Q: What does DFT-PBEsol give for the monoclinic In2HfCl2Br4 (110) surface (space group C2/m) (11.7 Å slab)?
A: The calculated band gap is 2.3 eV.

Q: What does PBEsol+DMFT give for tetragonal Co2Ni5Ir (space group I4/mmm)?
A: The largest local d moment surviving at long times in the paramagnet is 1.089 μ_B, the highest instantaneous on-site magnetic moment of the d electrons is 1.707 μ_B and the ratio of the quasiparticle effective mass to the band mass is 2.337.

Q: What does DFT-HSE06 give for the (11-20) surface of CdZn4Se2Te3 (space group R3m) (4.2 Å film)?
A: The valence band maximum below the vacuum level is 6.1 eV.

Task: estimate the DFT-HSE06 result for the point defect C_i^0 in hexagonal SnGe2C (space group P-6m2) (simulation box of 32 atoms) (remark: doubtful).
Answer: maximum site-projected spin moment 0.241 μ_B

Q: What does DFT-PBEsol give for the tetragonal SrMgHfPt2 (100) surface (space group I-4m2) (6.5 Å slab)?
A: The work function is 3.5 eV.

Q: What does r²SCAN+rVV10 give for the orthorhombic Rb2NiSb2 (100) surface (space group Cmcm) (14.7 Å slab)?
A: The γ_surf is 0.3 J m-2.

Q: What does DFT (LDA) give for the point defect P_O (6-fold site) in orthorhombic Ca2Ga2O5 (space group Ima2) (1-in-20 replacement) (remark: doubtful: it includes the strain energy of another functional's geometry)?
A: The substitution energy is 7.7 eV.

Q: What does DFT-PBEsol give for the hexagonal AuZn5 (10-10) surface (space group P-62m) (16.5 Å slab)?
A: The γ_surf is 1.1 J m-2.

Q: What does DFT-r2SCAN give for the point defect H_i^0 in rhombohedral Ag4Al3 (space group R3) (simulation box of 28 atoms)?
A: The DOS within ~0.4 eV of EF is 0.276 states/eV per atom.

Task: estimate the DFT-HSE06 result for the tetragonal K3OBr (100) surface (space group P4/mbm) (10.9 Å slab).
Answer: electron affinity (EA) 0.7 eV

Q: What does DFT-r2SCAN give for the point defect Zr_Gd (site 1 of 2) in cubic gadolinium(III) oxide (1-in-16 replacement) (remark: doubtful)?
A: The total spin moment per cell is 105 μ_B and the maximum site-projected spin moment is 6.923 μ_B.

Task: estimate the PBEsol+SOC result for the point defect Zr_Ac in rhombohedral AcIrH6 (space group R-3m) (1-in-4 replacement) (remark: doubtful).
Answer: total spin moment per cell 0.406 μ_B, maximum site-projected spin moment 0.288 μ_B and maximum absolute local orbital moment 0.007 μ_B